DFT results

Calculations on Se$_3$S in P1 with HSE06+D3 yield a density of 3.620 g/cm^3, an average nearest-neighbour interatomic distance of 2.200 angstrom, an average S nearest-neighbor distance of 2.140 angstrom and an average Se nearest-neighbor distance of 2.220 angstrom.

In experiments on SrZrO3 (Pnma), the density is 5.48 g/cm³. Calculations on SrZrO$_3$ in R3c with PBEsol yield a density of 5.486 g/cm^3, an average nearest-neighbour interatomic distance of 2.167 angstrom, a lattice parameter a of 5.809 angstrom, a c-axis length of 14.10 angstrom and an avg. NN distance at the Sr site (6 neighbors) of 2.697 angstrom.

With r2SCAN, we obtain for ZnPbO$_3$ in R$\bar{3}$ a density of 8.676 g/cm^3, an average nearest-neighbour interatomic distance of 2.064 angstrom, a lattice parameter a of 5.460 angstrom, a c-axis length of 14.26 angstrom and an avg. NN distance at the Pb site (6 neighbors) of 2.201 angstrom.

With r2SCAN, we obtain for InGa$_3$Al$_2$As$_6$ in P3m1 a density of 4.827 g/cm^3, an average nearest-neighbour interatomic distance of 2.473 angstrom, a lattice parameter a of 4.048 angstrom, a c-axis length of 20.05 angstrom and an avg. NN distance at the As site (4 neighbors) of 2.489 angstrom.

With HSE06, we obtain for PbHgZn2S4 in R3m a density of 5.611 g/cm^3, an average nearest-neighbour interatomic distance of 2.452 angstrom, a lattice parameter a of 4.000 angstrom, a c-axis length of 42.72 angstrom and an avg. NN distance at the Pb site (4 neighbors) of 2.834 angstrom.

Calculations on ErAu5 in F-43m with PBEsol yield a density of 16.75 g/cm^3, an average nearest-neighbour interatomic distance of 2.875 angstrom, a lattice parameter a of 7.702 angstrom and an avg. NN distance at the Er site (16 neighbors) of 3.229 angstrom.

With r²SCAN+D3(BJ), we obtain for Ta$_3$NbS$_8$ in R$\bar{3}$m a density of 6.233 g/cm^3, an average nearest-neighbour interatomic distance of 2.464 angstrom, a lattice parameter a of 6.728 angstrom, a c-axis length of 18.19 angstrom and an avg. NN distance at the S site (3 neighbors) of 2.467 angstrom.

Calculations on Pd6Au2Mg3Cd in I4mm with r2SCAN yield a density of 10.46 g/cm^3, an average nearest-neighbour interatomic distance of 2.731 angstrom, a lattice parameter a of 4.600 angstrom, a c-axis length of 18.27 angstrom and an avg. NN distance at the Mg site (12 neighbors) of 2.879 angstrom.